sphalerite zinc telluride, Ru incorporated on the Zn sublattice (RuZn) / r2SCAN+rVV10 / distance from the Ru atom to its nearest neighbour, Te (charge +2): 2.56 Å / displacement of the Ru atom from the lattice site (charge +2): 0.10 Å / distance from the Ru atom to its nearest neighbour, Te (charge +1): 2.59 Å / displacement of the Ru atom from the lattice site (charge +1): 0.04 Å / distance from the Ru atom to its nearest neighbour, Te (charge 0): 2.61 Å / displacement of the Ru atom from the lattice site (charge 0): 0.01 Å
rhombohedral germanium monotelluride, Ru incorporated on the Ge sublattice (RuGe) / DD-RSH-CAM / distance from the Ru atom to its nearest neighbour, Te (charge 0): 2.67 Å / displacement of the Ru atom from the lattice site (charge 0): 0.25 Å / distance from the Ru atom to its nearest neighbour, Ge (charge -3): 2.44 Å / displacement of the Ru atom from the lattice site (charge -3): 3.04 Å